Simulation summary

crystal, space group, case, theory, γ_avg [J/m2], average isotropic surface stress (positive = tensile) [N/m]
(110)-oriented Mo4Co2C surface, "Fd-3m, #227", "top layer 2 Mo, then MoC and, on the other side, top layer Co, then Mo3Co2C", r²SCAN, 3.00, 3.1
ScMnRh2, P4/mmm, "(001) surface, ending in ScMn over 2 Rh and, on the other side, ending in 2 Rh over ScMn", r²SCAN, 2.19, 1.3